DFT results

a single Fe adatom at a close-packed step of Au(100); r2SCAN+rVV10; closest Au contact distance at the base of the step: 2.54 Å; Bader charge at the step's foot: 0.77 e; unsigned Hirshfeld atomic spin moment at the foot of the step: 3.43 Bohr magnetons